First-principles data

- Ta3VO10 (tantalum vanadium oxide) in Pm, monoclinic, (001) plane strained biaxially by +0.8%: SevenNet-l3i5 (machine-learned potential) (remark: doubtful: the cells may differ in a second way, such as a distortion that only some of them made, so their differences needn't come from the stated change) total energy per atom referenced to zero strain 2.145 meV atom⁻¹, average in-plane normal stress (+ tensile, − compressive) 2.259 GPa